Computed values

compound  symmetry  case  theory  remark  result
Y2IrNi3 intermetallic  #166  -  rVV10  -  density of states within about 0.2 eV of the Fermi level 0.963 states/eV per atom
Nb6RhNi intermetallic  #200  -  MS-B86bl  -  density of states within about 0.2 eV of the Fermi level 0.791 states/eV per atom
RuIr intermetallic  #156  -  HSE06  -  density of states within about 0.2 eV of the Fermi level 0.708 states/eV per atom
Nb2VAlN2 (niobium vanadium aluminum nitride)  #44  -  LDA  doubtful: the average over energy may be far from the value at the Fermi level itself, and can even change the other way  density of states within about 0.2 eV of the Fermi level 0.635 states/eV per atom
ordered Hf0.2Zr0.8  #71  -  TM  -  density of states within about 0.2 eV of the Fermi level 0.884 states/eV per atom
Ca2HfTaN4  P2/m  -  LDA  -  density of states within about 0.2 eV of the Fermi level 0.191 states/eV per atom
Al2PdPt2Zr3Mg  #38  -  LDA  -  density of states within about 0.2 eV of the Fermi level 0.531 states/eV per atom
AuPd2Sn intermetallic  #119  -  PBEsol  -  density of states within about 0.2 eV of the Fermi level 0.402 states/eV per atom; mean Fermi velocity 7.385 10⁵ m/s; Drude plasma energy (mean over directions) 6.084 eV; Drude plasma energy (in the basal plane) 5.675 eV; Drude plasma energy (along c) 6.828 eV; resistivity times mean free path, ρλ (mean over directions) 10.83 10⁻¹⁶ Ω m²
La2PtPb3  Imm2  -  BLYP  -  density of states within about 0.2 eV of the Fermi level 0.625 states/eV per atom
Ag5Cu3  P4/mmm  -  rMS-RPBEl  -  density of states within about 0.2 eV of the Fermi level 0.275 states/eV per atom
ScTiO (scandium titanium oxide)  #129  -  r2SCAN  -  density of states within about 0.2 eV of the Fermi level 0.714 states/eV per atom
SrAgPtSi2 (strontium silver platinum silicide)  #119  -  r2SCAN  -  density of states within about 0.2 eV of the Fermi level 0.433 states/eV per atom; Drude plasma energy (mean over directions) 5.160 eV; Drude plasma energy (in the basal plane) 4.930 eV; Drude plasma energy (along c) 5.593 eV; resistivity times mean free path, ρλ (mean over directions) 13.52 10⁻¹⁶ Ω m²; resistivity times mean free path, ρλ (in the basal plane) 14.29 10⁻¹⁶ Ω m²
Cu2Ga3 intermetallic  #164  lattice fixed to that of Cu2Al3  HSE06  -  density of states within about 0.2 eV of the Fermi level 0.309 states/eV per atom
Hf2PdGa  Fm-3m  -  PBEsol  -  density of states within about 0.2 eV of the Fermi level 1.222 states/eV per atom; elastic constant C11 137.3 GPa; elastic constant C12 149.6 GPa; elastic constant C44 15.36 GPa; Drude plasma energy (mean over directions) 3.904 eV; resistivity times mean free path, ρλ (mean over directions) 8.985 10⁻¹⁶ Ω m²
MgHfCoGa intermetallic  #216  -  revTPSS  -  density of states within about 0.2 eV of the Fermi level 0.593 states/eV per atom; mean Fermi velocity 2.930 10⁵ m/s
Y2Pt2Ag  Immm  -  PBEsol  -  density of states within about 0.2 eV of the Fermi level 0.532 states/eV per atom; shear modulus (Hill average) 30.40 GPa; Young's modulus (Hill average) 84.06 GPa; Drude plasma energy (mean over directions) 3.380 eV; resistivity times mean free path, ρλ (mean over directions) 20.30 10⁻¹⁶ Ω m²; Poisson's ratio (Hill average) 0.383
NiAgTe  F-43m  on the lattice of NiCuTe  MGGAC  -  density of states within about 0.2 eV of the Fermi level 0.485 states/eV per atom; mean Fermi velocity 6.505 10⁵ m/s; largest spin moment on one atom 0.001 μB
TiAg2  Cmcm  -  LDA  not the ground state  density of states within about 0.2 eV of the Fermi level 0.689 states/eV per atom; spin polarisation near the Fermi level 0.21 %; largest spin moment on one atom 0.337 μB
TiAgSn intermetallic  #194  -  BLYP  -  density of states within about 0.2 eV of the Fermi level 0.885 states/eV per atom
Pd2AgSn  P4/mmm  -  PBEsol  -  density of states within about 0.2 eV of the Fermi level 0.437 states/eV per atom; elastic constant C11 145.9 GPa; elastic constant C12 152.0 GPa; elastic constant C13 131.0 GPa; elastic constant C33 180.4 GPa; elastic constant C44 43.96 GPa
Co2NiAl3  C2/m  -3% biaxial strain in the (001) plane  r2SCAN+rVV10  -  density of states within about 0.2 eV of the Fermi level 0.381 states/eV per atom; energy relative to the unstrained cell 19.84 meV/atom; mean in-plane stress, positive in tension -9.344 GPa
SrMgZn2Ge2 (strontium magnesium zinc germanide)  #164  -2.4% biaxial strain in (0001), no Poisson relaxation  r2SCAN  -  density of states within about 0.2 eV of the Fermi level 0.109 states/eV per atom; mean in-plane stress, positive in tension -5.170 GPa
WMoRhAg intermetallic  #47  -  r2SCAN  -  density of states within about 0.2 eV of the Fermi level 0.884 states/eV per atom; mean Fermi velocity 3.604 10⁵ m/s; Drude plasma energy (mean over directions) 5.536 eV; resistivity times mean free path, ρλ (mean over directions) 7.945 10⁻¹⁶ Ω m²
ordered Zr4Al0.5Ga0.5  #83  -  HSE06  -  density of states within about 0.2 eV of the Fermi level 0.982 states/eV per atom; shear modulus (Hill average) 43.96 GPa; Young's modulus (Hill average) 114.3 GPa; elastic constant C11 146.3 GPa; elastic constant C12 71.18 GPa; elastic constant C13 74.47 GPa
LaZrN2 (lanthanum zirconium nitride)  #166  -  r2SCAN+D3(BJ)+SOC  -  density of states within about 0.2 eV of the Fermi level 0.261 states/eV per atom; mean Fermi velocity 7.442 10⁵ m/s
Zr2CO  R-3m  -  r2SCAN  -  density of states within about 0.2 eV of the Fermi level 0.281 states/eV per atom; mean Fermi velocity 6.804 10⁵ m/s; Drude plasma energy (mean over directions) 5.818 eV; Drude plasma energy (in the basal plane) 6.681 eV; Drude plasma energy (along c) 3.502 eV; resistivity times mean free path, ρλ (mean over directions) 12.37 10⁻¹⁶ Ω m²
Mg2ScCu3 intermetallic  #123  -  PBEsol  -  density of states within about 0.2 eV of the Fermi level 0.455 states/eV per atom; shear modulus (Hill average) 35.83 GPa; Young's modulus (Hill average) 93.53 GPa; elastic constant C11 104.1 GPa; elastic constant C12 60.72 GPa; elastic constant C13 72.53 GPa
V6CoSe2 (vanadium cobalt selenide)  #189  -  HSE06  -  density of states within about 0.2 eV of the Fermi level 0.534 states/eV per atom
AgAl3 intermetallic  #63  -  HSE06  -  density of states within about 0.2 eV of the Fermi level 0.315 states/eV per atom
β-gold monoselenide  -  uniaxial strain ε = +0.5% along [001]  r2SCAN+D3(BJ)  -  density of states within about 0.2 eV of the Fermi level 0.050 states/eV per atom
CoPt2  Immm  -  PBEsol  -  density of states within about 0.2 eV of the Fermi level 0.977 states/eV per atom; mean Fermi velocity 3.797 10⁵ m/s; spin polarisation near the Fermi level -36.89 %; largest spin moment on one atom 1.950 μB
Fe2Si  P-3m1  -  LDA (VWN)  -  density of states within about 0.2 eV of the Fermi level 0.649 states/eV per atom; spin polarisation near the Fermi level 40.62 %; largest spin moment on one atom 2.438 μB